Computed values

1. Cd3Pd2 (No. 10): r²SCAN+rVV10 atomic volume 17 Å³ per atom
2. TiWC2 (R3m): GGA-PBEsol atomic volume 10 Å³ per atom
3. AlCa2O3Cl (No. 129): r²SCAN+rVV10 atomic volume 13 Å³ per atom
4. Al2TaHf (No. 139): r²SCAN atomic volume 17 Å³ per atom
5. LaThIrPt5Ga (Cm): r²SCAN atomic volume 19 Å³ per atom
6. PtCo2TlO6 (No. 63): r²SCAN atomic volume 14 Å³ per atom
7. ordered BaCd0.5Zn0.5Te2 (No. 121): r²SCAN+rVV10 atomic volume 32 Å³ per atom
8. CrTiTaO6 (P42nm): r²SCAN+U atomic volume 11 Å³ per atom
9. TiV2ReHg2 (P4/nmm): r²SCAN atomic volume 17 Å³ per atom
10. CsSiF5 (No. 5): r²SCAN+rVV10 atomic volume 19 Å³ per atom
11. K3Mo4O12 (C2/m): r²SCAN+U atomic volume 18 Å³ per atom
12. ZrMgN2 (No. 156): r²SCAN atomic volume 13 Å³ per atom